DFT results

Compound & Space group & System & Functional & Remark & Electron work function [eV] \\
\hline
SrLa2 & P-3m1 & (10-10) surface, 16.4 Å film & PBEsol & - & 2.73 \\
MnAlSi (110) surface & I4mm & 4.2 Å thick film & HSE06+SOC & doubtful & 4.13 \\
CrPt3 (0001) surface & P63/mmc & 11.2 Å thick film & r²SCAN+rVV10 & - & 5.30 \\
Pd2Cu2Sn (010) surface & C2/m & 8.0 Å thick film & r²SCAN+SOC & - & 4.67 \\
YTi2Co2 (100) surface & I4/mmm & 4.1 Å thick film & HISS & - & 2.52 \\
B19′ NiTi (001) surface & - & 4.6 Å thick film & LDA & - & 4.03 \\
Ir2CoPt (11-20) surface & R3m & 5.4 Å thick film & PBEsol & - & 5.11 \\
In3Se4 & - & Pb substituting for In (6-fold site) in a sheet, 1 in 12 & LDA & - & 5.24 \\
Co2Cu3Al2 (11-20) surface & R3m & 5.2 Å thick film & PBEsol & - & 4.28 \\
Mo4BSi & P4/mcc & (101) surface, 7.4 Å film & r²SCAN+SOC & - & 4.26 \\
CrRh8 & - & (100) slab, ~8 Å thick ({110} of the parent cubic lattice) & TM & - & 4.49 \\
BaCuGe3 (100) surface & I4mm & 6.8 Å thick film & HSE12s+SOC & - & 3.73 \\